We ran HSE06 on Al5Pd3 [Pmmm, #47] (at the lattice parameters of Ag3Al5) and found that its calculated band gap is 0.0 eV.